Calculations on La4Pt2CuAg5 (space group Fmm2, no. 42) with BEEF-vdW yield a formation energy of -0.5 eV per atom.
With SevenNet-l3i5 (machine-learned potential), we obtain for Fe3PdB2 (space group Fmm2, no. 42) a formation energy of -0.2 eV per atom.
Calculations on Nb4Rh4Bi3Sb (space group P-43m, no. 215) with SOGGA (remark: doubtful) yield a formation energy of -0.1 eV per atom.
With GGA-PBEsol, we obtain for Hf2RuRh (space group P4/mmm, no. 123) a formation energy of -0.8 eV per atom.